{"formula": "hexagonal LaAg3In2", "sg": "P63/mmc, #194", "xc": "PET-OMAD-S (machine-learned potential)", "bulk elastic modulus [GPa]": 72}